DFT results

According to PBE, cesium strontium bromide (CsSrBr3) [No. 63] has a formation energy of -2.04 eV/atom.
At the PBE level, MgIr [Pm-3m] shows a formation energy of -0.24 eV/atom.